{"formula": "TlAuVCl6", "sg": "P1", "case": "197Au Mössbauer spectrum", "xc": "r²SCAN+rVV10", "quadrupole splitting (Au) [mm/s]": -3.91, "field gradient Vzz (Au) [×10²¹ V/m²]": -36.3, "field gradient's asymmetry (Au)": 0.30}
{"formula": "BaSm2FeS5", "sg": "I4/mcm", "xc": "r2SCAN meta-GGA", "remark": "4f levels left out", "energy above hull [meV/atom]": 27, "net moment without 4f moments [μB per formula unit]": 4}
{"formula": "Ir2Nb5V", "sg": "P-4m2", "xc": "r2SCAN meta-GGA", "quadrupole coupling size (Ir) [MHz]": 44.4, "highest NQR line (Ir) [MHz]": 25.5}
{"formula": "MnPt4", "sg": "I4/m", "xc": "r2SCAN meta-GGA", "field gradient Vzz (Pt) [×10²¹ V/m²]": -3.14, "field gradient's asymmetry (Pt)": 0.20}
{"formula": "GeIr3La2", "sg": "R-3m", "xc": "r2SCAN meta-GGA", "field gradient Vzz (Ir) [×10²¹ V/m²]": 18.9, "field gradient's asymmetry (Ir)": 0.71}
{"formula": "Cs2Sc2NpTe6", "sg": "C2/m", "xc": "r²SCAN+rVV10", "energy above hull [meV/atom]": 26}
{"formula": "WC-ended ζ-Fe2N-structured W2C(110)–Pb(001) interface", "xc": "r²SCAN+rVV10", "work of adhesion (at most twice the metal's surface energy) [J/m²]": 1.03}
{"formula": "Pt2SrYZn2", "sg": "P-3m1", "xc": "r2SCAN meta-GGA", "field gradient Vzz (Pt) [×10²¹ V/m²]": 18.9, "field gradient's asymmetry (Pt)": 0.00}
{"formula": "W3IrB3", "sg": "Cmcm", "xc": "r2SCAN meta-GGA", "field gradient Vzz (Ir) [×10²¹ V/m²]": 2.63, "field gradient's asymmetry (Ir)": 0.76, "quadrupole coupling size (Ir) [MHz]": 51.8, "highest NQR line (Ir) [MHz]": 28.3}
{"formula": "HgCd3Te4", "sg": "P-43m", "case": "Gd on Hg's site, in the growth that favours it most", "xc": "r²SCAN+rVV10 with HSE06 band edges", "remark": "further charges may be stable", "formation energy with Fermi level at valence band top (charge +1) [eV]": 0.63, "formation energy with Fermi level at valence band top (charge 0) [eV]": 1.74}
{"formula": "Ca6Au2Sn7", "sg": "C2/m", "xc": "r2SCAN meta-GGA", "field gradient Vzz (Au) [×10²¹ V/m²]": -14.0, "field gradient's asymmetry (Au)": 0.62, "quadrupole coupling size (Au) [MHz]": 185, "highest NQR line (Au) [MHz]": 98.4}
{"formula": "Ga4SSe3", "sg": "P6_3mc", "case": "p-type carriers", "xc": "r²SCAN + SOC", "Seebeck coefficient at 900 K (doping 1e+21 per cm³) [μV/K]": 50}
{"formula": "Ca2N4SnZr", "sg": "P2/m", "xc": "r2SCAN meta-GGA", "hole polaron mass [m_e]": 0.82}
{"formula": "InGeIrO6", "sg": "P-31c", "xc": "r²SCAN shifted to the HSE06 gap", "refractive index at 589 nm (across c)": 0.16, "refractive index at 589 nm (along c)": 1.08}
{"formula": "ClCrO3Sr2", "sg": "P4/nmm", "xc": "r²SCAN + SOC", "magnetic anisotropy constant [MJ/m³]": -0.016, "magnetic anisotropy energy [meV per magnetic atom]": -0.011}
{"formula": "Tc(0001) [P6_3/mmc] contact to GeTe(11-20) [R3m]", "xc": "r²SCAN+rVV10 with HSE06 band edges", "remark": "this method failed a lab check: a barrier's change between two metals on one substrate", "hole barrier [eV]": 0.28}
{"formula": "AuNb5Rh4", "sg": "P4/mmm", "case": "Au-197 Moessbauer spectrometry", "xc": "r2SCAN meta-GGA", "quadrupole splitting (Au) [mm/s]": -2.13, "field gradient Vzz (Au) [×10²¹ V/m²]": -20.1, "field gradient's asymmetry (Au)": 0.00}
{"formula": "Cu2Mg Laves phase", "xc": "r²SCAN+rVV10", "elastic constant C33 [GPa]": 151, "elastic constant C44 [GPa]": 50.1, "elastic constant C66 [GPa]": 50.1, "expt.": "C44 = 42.3 GPa"}
{"formula": "Co2NNiPt", "sg": "P4/mmm", "xc": "r²SCAN + SOC", "orbital moments (spins along c, Co) [μB]": 0.035, "orbital moments (spins along c, Ni) [μB]": 0.011, "orbital moments (spins along c, Pt) [μB]": 0.117, "orbital moments (spins along [110], Co) [μB]": 0.042}
{"formula": "BaCuBiAs", "sg": "P4/nmm", "xc": "r²SCAN+rVV10", "daylight through a 10 nm film [%]": 57}
{"formula": "Ag2F6Ir", "sg": "C2/m", "xc": "r2SCAN meta-GGA", "distance to the valence top of the other spin [eV]": 0.26}
{"formula": "Bi4GeTe7", "sg": "P-3m1", "xc": "r²SCAN + SOC", "remark": "The undoped crystal's own electrons and holes change the coefficient by 10 μV/K or more up to 10¹⁹ per cm³ at 300 K, up to 10²⁰ at 600 K and up to 10²⁰ at 900 K, and the second set's often at heavier doping and lower temperature too. Those values hang on the gap, and on giving electrons and holes the same relaxation time. r2SCAN can close a real gap. HSE06 gives these bands a gap of 0.01 eV", "undoped Seebeck coefficient (300 K) [μV/K]": 4, "undoped Seebeck coefficient (600 K) [μV/K]": 27, "undoped Seebeck coefficient (900 K) [μV/K]": 4}
{"formula": "AuCa2Pd2", "sg": "C2/c", "xc": "r2SCAN meta-GGA", "field gradient Vzz (Au) [×10²¹ V/m²]": -20.0, "field gradient's asymmetry (Au)": 0.08, "quadrupole coupling size (Au) [MHz]": 265, "highest NQR line (Au) [MHz]": 133}
{"formula": "NbNi14Ta", "sg": "P4/mmm", "xc": "r²SCAN + SOC", "magnetic anisotropy constant [MJ/m³]": 0.36, "magnetic anisotropy energy [meV per magnetic atom]": 0.10, "magnetic anisotropy field [T]": 2.9, "magnetic hardness parameter": 2.16, "bound on the energy product [kJ/m³]": 19}